DFT results

DFT (r2SCAN) gives zinc metagermanate (ZnGeO3) (#38) an a-axis hole effective mass of 0.77 mₑ and a m*h,b of 2.6 mₑ. DFT (r2SCAN) predicts that Sr2PtRhO6 (#12) has a hole eff. mass (3° from bc-plane normal) of 0.92 mₑ, a m*h,b of 2.7 mₑ and a hole effective mass at 3° from the c axis of 6.4 mₑ. r2SCAN+U gives K2NaCrO4 (#82) a mh* (ab plane) of 16 mₑ and an effective mass of holes in the c direction of 15 mₑ. DFT (r2SCAN) gives CaBi2SnO6 (#146) a mh* (ab plane) of 12 mₑ and an effective mass of holes in the c direction of 11 mₑ. DFT (r2SCAN) predicts that CaBiO3 (C2/c) has a m*h,b of 1.8 mₑ, a hole eff. mass (15° from bc-plane normal) of 2.7 mₑ and a hole effective mass at 15° from the c axis of 3.9 mₑ. DFT (r2SCAN) predicts that KNb3O6(TeO3)2 (Pbcm) has an a-axis hole effective mass of 2.2 mₑ and a m*h,b of 8.4 mₑ. DFT (r2SCAN) predicts that LiMnNp2O8 (Cmmm) has an a-axis hole effective mass of 2.0 mₑ. r2SCAN+rVV10 gives SrSe3 (#41) an a-axis hole effective mass of 0.42 mₑ, a m*h,b of 0.70 mₑ and an effective mass of holes in the c direction of 0.93 mₑ.